{"compound": "Cu2InGaO4", "space_group": "P-3m1, no. 164", "method": "PBE+U+D3(BJ)", "shear modulus (VRH average) [GPa]": 37.43, "Hill-averaged Young's modulus [GPa]": 102.6, "elastic stiffness constant C11 [GPa]": 180.8, "elastic stiffness constant C12 [GPa]": 80.01, "elastic stiffness constant C13 [GPa]": 87.16}
{"compound": "HfZr2Ni3", "space_group": "Amm2, no. 38", "method": "PET-OMat-S (machine-learned potential)", "shear modulus (VRH average) [GPa]": 40.02, "Hill-averaged Young's modulus [GPa]": 109.7}
{"compound": "MnCoPtNi9", "space_group": "P4mm, no. 99", "method": "MACE-MPA-0 (machine-learned potential)", "shear modulus (VRH average) [GPa]": 98.24, "Hill-averaged Young's modulus [GPa]": 254.1, "elastic stiffness constant C11 [GPa]": 291.4, "elastic stiffness constant C12 [GPa]": 163.0, "elastic stiffness constant C13 [GPa]": 160.3, "elastic stiffness constant C33 [GPa]": 290.7}
{"compound": "ordered In0.5Ga0.5As", "space_group": "P-4m2, no. 115", "system": "keeping the InGaSb2 lattice", "method": "MACE-MPA-0 (machine-learned potential)", "shear modulus (VRH average) [GPa]": 22.07, "Hill-averaged Young's modulus [GPa]": 49.12, "elastic stiffness constant C11 [GPa]": 54.75, "elastic stiffness constant C12 [GPa]": -0.85, "elastic stiffness constant C13 [GPa]": 10.24, "elastic stiffness constant C33 [GPa]": 41.45}
{"compound": "Sc2CaTiO6", "space_group": "R3, no. 146", "method": "SevenNet-l3i5 (machine-learned potential)", "shear modulus (VRH average) [GPa]": 66.89, "Hill-averaged Young's modulus [GPa]": 175.4, "elastic stiffness constant C11 [GPa]": 272.6, "elastic stiffness constant C12 [GPa]": 134.3, "elastic stiffness constant C13 [GPa]": 93.15, "elastic stiffness constant C33 [GPa]": 224.0}
{"compound": "SnZnSe2", "space_group": "R-3m, no. 166", "method": "PET-MAD-S 1.6 (machine-learned potential)", "shear modulus (VRH average) [GPa]": 22.88, "Hill-averaged Young's modulus [GPa]": 61.23, "elastic stiffness constant C11 [GPa]": 91.82, "elastic stiffness constant C12 [GPa]": 52.15, "elastic stiffness constant C13 [GPa]": 44.95, "elastic stiffness constant C33 [GPa]": 100.6}
{"compound": "zinc-blende indium monoantimonide", "method": "PET-OMAD-S (machine-learned potential)", "shear modulus (VRH average) [GPa]": 23.45, "Hill-averaged Young's modulus [GPa]": 60.60, "elastic stiffness constant C11 [GPa]": 69.50, "elastic stiffness constant C12 [GPa]": 38.18, "elastic stiffness constant C44 [GPa]": 30.73, "Voigt-Reuss-Hill Poisson ratio ν_VRH": 0.292, "lab value": "shear modulus 23 GPa (isotropic average), Young's modulus 61.9 GPa (zincblende, isotropic polycrystal average), C11 69.18 GPa (zincblende, extrapolated to 0 K from 4.2 K, at 10 MHz, ultrasound), C12 36.7 GPa (zincblende, 298 K), C44 30 GPa (single crystal), Poisson's ratio 0.27 (sphalerite)"}
{"compound": "FeCoGa2", "space_group": "P21, no. 4", "method": "SevenNet-l3i5 (machine-learned potential)", "shear modulus (VRH average) [GPa]": 27.07, "Hill-averaged Young's modulus [GPa]": 75.36, "Voigt-Reuss-Hill Poisson ratio ν_VRH": 0.392, "longitudinal sound speed in the polycrystalline material [km s⁻¹]": 4.333, "v_t (polycrystal) [km s⁻¹]": 1.826, "Debye temperature Θ_D from the average sound velocity [K]": 261.4}
{"compound": "Al8C3Si3", "space_group": "Cm", "method": "MACE-MPA-0 (machine-learned potential)", "shear modulus (VRH average) [GPa]": 27.77, "Hill-averaged Young's modulus [GPa]": 76.31}
{"compound": "YNiPdAl3", "space_group": "P63/mmc, no. 194", "method": "PET-OMat-S (machine-learned potential)", "shear modulus (VRH average) [GPa]": 63.14, "Hill-averaged Young's modulus [GPa]": 159.2, "elastic stiffness constant C11 [GPa]": 177.3, "elastic stiffness constant C12 [GPa]": 60.04, "elastic stiffness constant C13 [GPa]": 78.23, "elastic stiffness constant C33 [GPa]": 218.2}
{"compound": "cristobalite-type BAsO4", "space_group": "I-4", "method": "LDA", "shear modulus (VRH average) [GPa]": 42.34, "Hill-averaged Young's modulus [GPa]": 101.8, "elastic stiffness constant C11 [GPa]": 117.4, "elastic stiffness constant C12 [GPa]": -9.47, "elastic stiffness constant C13 [GPa]": 51.97}
{"compound": "ordered Ga0.5Al0.5N", "space_group": "P3m1, no. 156", "method": "PBEsol", "shear modulus (VRH average) [GPa]": 112.9, "Hill-averaged Young's modulus [GPa]": 284.2, "elastic stiffness constant C11 [GPa]": 363.2, "elastic stiffness constant C12 [GPa]": 132.6, "elastic stiffness constant C13 [GPa]": 97.75}
{"compound": "CdHgS2", "space_group": "Pmn21", "method": "Stillinger-Weber (force field)", "shear modulus (VRH average) [GPa]": 32.41, "Hill-averaged Young's modulus [GPa]": 83.31, "Voigt-Reuss-Hill Poisson ratio ν_VRH": 0.285, "longitudinal sound speed in the polycrystalline material [km s⁻¹]": 4.149, "v_t (polycrystal) [km s⁻¹]": 2.274, "Debye temperature Θ_D from the average sound velocity [K]": 258.2}
{"compound": "ordered AlAs0.5Sb0.5", "space_group": "R3m, no. 160", "method": "PET-OMAD-S (machine-learned potential)", "shear modulus (VRH average) [GPa]": 31.27, "Hill-averaged Young's modulus [GPa]": 79.23, "elastic stiffness constant C11 [GPa]": 102.3, "elastic stiffness constant C12 [GPa]": 33.64, "elastic stiffness constant C13 [GPa]": 31.58, "elastic stiffness constant C33 [GPa]": 112.2}
{"compound": "AlGa5N6", "space_group": "Cm, no. 8", "method": "PET-OMAD-S (machine-learned potential)", "shear modulus (VRH average) [GPa]": 103.4, "Hill-averaged Young's modulus [GPa]": 261.4, "Voigt-Reuss-Hill Poisson ratio ν_VRH": 0.265, "Vickers hardness predicted by an empirical model [GPa]": 15.61, "longitudinal sound speed in the polycrystalline material [km s⁻¹]": 7.549, "v_t (polycrystal) [km s⁻¹]": 4.271}
{"compound": "HfZr2N3", "space_group": "P-3m1, no. 164", "method": "PET-OMAD-S (machine-learned potential)", "shear modulus (VRH average) [GPa]": 141.3, "Hill-averaged Young's modulus [GPa]": 356.9, "elastic stiffness constant C11 [GPa]": 426.8, "elastic stiffness constant C12 [GPa]": 139.1, "elastic stiffness constant C13 [GPa]": 185.3, "elastic stiffness constant C33 [GPa]": 380.5}
{"compound": "ScBi2AlO6", "space_group": "R3, no. 146", "method": "SevenNet-l3i5 (machine-learned potential)", "shear modulus (VRH average) [GPa]": 55.20, "Hill-averaged Young's modulus [GPa]": 141.4, "elastic stiffness constant C11 [GPa]": 220.5, "elastic stiffness constant C12 [GPa]": 106.8, "elastic stiffness constant C13 [GPa]": 47.80, "elastic stiffness constant C33 [GPa]": 156.7}
{"compound": "Na8Li3InPb4", "space_group": "P-6m2, no. 187", "method": "PET-MAD-S 1.6 (machine-learned potential)", "shear modulus (VRH average) [GPa]": 6.68, "Hill-averaged Young's modulus [GPa]": 17.88, "elastic stiffness constant C11 [GPa]": 27.75, "elastic stiffness constant C12 [GPa]": 21.00, "elastic stiffness constant C13 [GPa]": 9.19, "elastic stiffness constant C33 [GPa]": 33.15}
{"compound": "Hf4CN3", "space_group": "Pmmm, no. 47", "method": "SevenNet-l3i5 (machine-learned potential)", "shear modulus (VRH average) [GPa]": 129.4, "Hill-averaged Young's modulus [GPa]": 330.1}
{"compound": "Eu3STe2", "space_group": "P-3m1, no. 164", "method": "PBE", "shear modulus (VRH average) [GPa]": 26.99, "Hill-averaged Young's modulus [GPa]": 65.59, "elastic stiffness constant C11 [GPa]": 70.72, "elastic stiffness constant C12 [GPa]": 17.37, "elastic stiffness constant C13 [GPa]": 26.18, "elastic stiffness constant C33 [GPa]": 64.57}
{"compound": "Ta3SbO10", "space_group": "Pm, no. 6", "method": "MACE-MPA-0+D3(BJ) (machine-learned potential)", "shear modulus (VRH average) [GPa]": 78.47, "Hill-averaged Young's modulus [GPa]": 207.3, "Voigt-Reuss-Hill Poisson ratio ν_VRH": 0.321, "longitudinal sound speed in the polycrystalline material [km s⁻¹]": 6.548, "v_t (polycrystal) [km s⁻¹]": 3.360, "Debye temperature Θ_D from the average sound velocity [K]": 464.1}
{"compound": "LiScSTe", "space_group": "Pmm2", "method": "PBEsol", "remark": "doubtful", "shear modulus (VRH average) [GPa]": 31.11, "Hill-averaged Young's modulus [GPa]": 78.49, "Voigt-Reuss-Hill Poisson ratio ν_VRH": 0.261, "longitudinal sound speed in the polycrystalline material [km s⁻¹]": 4.876, "v_t (polycrystal) [km s⁻¹]": 2.771, "Debye temperature Θ_D from the average sound velocity [K]": 328.9}
{"compound": "Mn2CoNiSb2", "space_group": "R3m, no. 160", "method": "MACE-MPA-0 (machine-learned potential)", "shear modulus (VRH average) [GPa]": 61.74, "Hill-averaged Young's modulus [GPa]": 155.8, "elastic stiffness constant C11 [GPa]": 194.8, "elastic stiffness constant C12 [GPa]": 69.24, "elastic stiffness constant C13 [GPa]": 64.22, "elastic stiffness constant C33 [GPa]": 197.1}
{"compound": "Ru2PdNiSi8", "space_group": "P2/m, no. 10", "method": "PET-OMat-S (machine-learned potential)", "shear modulus (VRH average) [GPa]": 35.29, "Hill-averaged Young's modulus [GPa]": 98.17, "Voigt-Reuss-Hill Poisson ratio ν_VRH": 0.391, "longitudinal sound speed in the polycrystalline material [km s⁻¹]": 6.008, "v_t (polycrystal) [km s⁻¹]": 2.543, "Debye temperature Θ_D from the average sound velocity [K]": 347.0}